DFT results

## intermediate in the aqueous cleavage of the Hf-N bond of Hf(NH2)3-NHHf(NH2)3 (a cluster model of a nitrogen-rich nitride of Hf) by HCl, 3 further explicit waters, etchant at 1 mol/L, its parts already together, a path on which the metal first binds the new group; at this point: with the bond whole and a new group other than water on the metal
B3LYP-D4/C-PCM results
Hf-N bond distance (bond to the leaving group): 2.280 Å

## gaseous Hf(NMe2)(OMe), name: (dimethylamido)(methoxo)hafnium
ωB97X-D3(BJ) results
internuclear separation R(Hf–N): 2.012 Å
internuclear separation R(Hf–O): 1.899 Å
nitrogen–hafnium–oxygen angle: 132 deg

## gaseous Hf(NMe2)(OMe)⁺, doublet, cation of: (dimethylamido)(methoxo)hafnium
ωB97X-D3(BJ) results
internuclear separation R(Hf–N): 1.953 Å
internuclear separation R(Hf–O): 1.842 Å
nitrogen–hafnium–oxygen angle: 108 deg

## gas-phase reaction HfCp2Cl2 + SiH3NHSiH3 → Hf(N(SiH3)2)Cp2Cl + HCl, second reactant: a molecular model of an imide bridge; surface modeled: silicon nitride
ωB97X-D3(BJ) results
newly formed Hf–N bond distance in product 1: 2.09 Å
MBO(Hf–N) for the new bond in the first product: 0.88
Hirshfeld stockholder charge on the first product's hafnium atom: 0.57 e
r_H–Cl (new bond in product 2): 1.28 Å
Mayer bond order between the newly bonded H and Cl atoms in the second product: 0.99

## gaseous Hf(NMe2)2(OH)⁻, singlet, anion of: bis(dimethylamido)(hydroxo)hafnium
ωB97X-D3(BJ) results
center-to-ligand Hf-N separation: 2.076 Å
internuclear separation R(Hf–O): 1.986 Å
N-Hf-N bond angle: 111 deg
smallest angle subtended at hafnium by its nitrogen and oxygen neighbours: 118 deg
maximum N-Hf-O angle: 123 deg

## first transition state in the aqueous cleavage of the Hf-N bond of Hf(OH)3-NH2 (a cluster model of the oxidised surface of a nitride of Hf) by F⁻, 3 further explicit waters, etchant at 1 mol/L, a path on which the metal first binds the new group; at this point: Hf-F forms
B3LYP-D4/C-PCM results
Hf-N bond distance (bond to the leaving group): 2.398 Å
imaginary frequency (absolute value): 98 1/cm
internuclear distance of the nascent Hf–F bond: 2.835 Å
angle θ between the incipient bond and the bond to the leaving group (LG): 65 deg

## gaseous Hf(NH2)4
PBE0-D3(BJ) results
distance from the central Hf to the ligand N atom: 2.033 Å
intrinsic atomic orbital partial charge on the central hafnium: 1.49 e
Bader charge of the central Hf atom: 2.53 e

## second intermediate in the aqueous cleavage of the Hf-N bond of Hf(NH2)3-NHHf(NH2)3 (a cluster model of a nitrogen-rich nitride of Hf) by H3PO4, 3 further explicit waters, etchant at 1 mol/L, a path on which the metal first binds the new group; at this point: with the bond whole and a new group other than water on the metal
B3LYP-D4/C-PCM results
Hf-N bond distance (bond to the leaving group): 2.272 Å

## gaseous Hf(NMe2)4(PMe3)
PBE0-D3(BJ) results
distance from the central Hf to the ligand N atom: 2.063 Å
distance from the central Hf to the ligand P atom: 2.914 Å
intrinsic atomic orbital partial charge on the central hafnium: 1.29 e
Bader charge of the central Hf atom: 2.45 e

## product complex of the gas-phase ligand exchange Hf(N(CH3)2)4 + AlH3 → HfH(N(CH3)2)3 + AlH2(N(CH3)2), singlet spin state
ωB97X-D3(BJ) results
scissile Hf–N bond distance: 2.31 Å
Mayer bond index of the Hf-N bond that the reaction cleaves: 0.51
scissile Al–H bond distance: 4.28 Å
Mayer bond index of the Al-H bond that the reaction cleaves: 0.00
Hf-H internuclear distance for the bond formed in going from reactants to products: 1.89 Å
Hf-H MBO (bond formed on reaction): 0.99

## fourth intermediate in the aqueous cleavage of the Hf-N bond of Hf(NH2)3-NHHf(NH2)3 (a cluster model of a nitrogen-rich nitride of Hf) by H3PO4, 3 further explicit waters, etchant at 1 mol/L, a path on which the metal first binds the new group; at this point: with the bond whole and a new group other than water on the metal
B3LYP-D4/C-PCM results
Hf-N bond distance (bond to the leaving group): 2.324 Å

## gaseous Hf(NMe2)3(OEt)
PBE0-D3(BJ) results
distance from the central Hf to the ligand N atom: 2.032 Å
distance from the central Hf to the ligand O atom: 1.931 Å
intrinsic atomic orbital partial charge on the central hafnium: 1.41 e
Bader charge of the central Hf atom: 2.50 e

## gas-phase reaction Hf(N(CH3)2)3Cp + cyclo[OSiH2OSiH2] → Hf(OSiH2OSiH2N(CH3)2)(N(CH3)2)2Cp, second reactant: a molecular model of a siloxane ring of two Si; surface modeled: silica
ωB97X-D3(BJ) results
Hf–N interatomic distance for the bond that reacts in the first reactant: 2.05 Å
Mayer bond order of the reacting Hf-N bond in the first reactant: 1.04
Hirshfeld atomic charge on hafnium in reactant 1: 0.63 e
r(Si-O) for the reacting bond of reactant 2: 1.68 Å
Si–O Mayer bond order in the second reactant (reacting bond): 1.06
Hirshfeld atomic charge of Si at the reaction center in reactant 2: 0.5 e

## the first transition state in the aqueous cleavage of the Hf-N bond of Hf(NH2)3-NHHf(NH2)3 (a cluster model of a nitrogen-rich nitride of Hf) by HCl, 3 further explicit waters, etchant at 1 mol/L, its parts already together, a path on which the metal first binds the new group; at this point: Hf-Cl forms
B3LYP-D4/C-PCM results
remark: the vibrations don't confirm a saddle
Hf-N bond distance (bond to the leaving group): 2.271 Å
imaginary frequency (absolute value): 29 1/cm
internuclear distance of the nascent Hf–Cl bond: 3.929 Å
angle θ between the incipient bond and the bond to the leaving group (LG): 97 deg

## the transition state of the gas-phase reaction Hf(N(CH3)2)3Cp + SiH(NH2)3 → HfH(N(CH3)2)2Cp + Si(NH2)3(N(CH3)2), singlet path, step 2 of 2; second reactant: a molecular model of a hydride on nitride; surface modeled: silicon nitride
ωB97X-D3(BJ) results
scissile Hf–N bond distance: 2.21 Å
Mayer bond index of the Hf-N bond that the reaction cleaves: 0.68
scissile Si–H bond distance: 1.50 Å
Mayer bond index of the Si-H bond that the reaction cleaves: 0.83
Hf-H internuclear distance for the bond formed in going from reactants to products: 2.38 Å
Hf-H MBO (bond formed on reaction): 0.14

## the gas-phase protolysis HfI4 + N2H4 → Hf(NH2NH)I3 + HI
ωB97X-D3(BJ) results
newly formed Hf–N bond distance in product 1: 1.99 Å
MBO(Hf–N) for the new bond in the first product: 1.49
Hirshfeld stockholder charge on the first product's hafnium atom: 0.47 e
r_H–I (new bond in product 2): 1.61 Å
Mayer bond order between the newly bonded H and I atoms in the second product: 0.99

## transition state of the gas-phase reaction Hf(N(CH3)2)4 + cyclo[NHSiH2NHSiH2] → Hf(cyclo[NSiH2NHSiH2])(N(CH3)2)3 + HN(CH3)2, singlet path; second reactant: a molecular model of a silazane ring of two Si; surface modeled: silicon nitride
ωB97X-D3(BJ) results
breaking Hf–N bond length: 2.23 Å
Mayer bond order for the Hf-N bond being cleaved: 0.63
breaking H–N bond length: 1.21 Å
Mayer bond order for the H-N bond being cleaved: 0.49
distance between the Hf and N atoms of the bond being made: 2.31 Å
Mayer bond order between the bond-forming Hf and N atoms: 0.47

## gas-phase reaction Hf(N(CH3)2)3Cp + Si(NH2)4 → Hf(NHSi(NH2)3)(N(CH3)2)2Cp + HN(CH3)2, second reactant: a molecular model of an amino group; surface modeled: silicon nitride
ωB97X-D3(BJ) results
remark: the new group bends back onto the metal, which a surface may not allow
newly formed Hf–N bond distance in product 1: 2.14 Å
MBO(Hf–N) for the new bond in the first product: 0.87
Hirshfeld stockholder charge on the first product's hafnium atom: 0.61 e